{"compound": "isolated slab of 3 cation layers cleaved from bulk brookite TiO2 parallel to (010)", "system": "indices in the a, b, c = 9.2, 5.4, 5.1 Å setting, adsorbate-free", "method": "r2SCAN+rVV10", "remark": "not checked against measurements; these methods wrongly put other TiO2 phases below rutile", "energy relative to the bulk rutile (P42/mnm) phase [meV per cation]": 591.7, "energy of the crystal that it was cut from relative to the bulk rutile (P42/mnm) phase [meV per cation]": -15.8}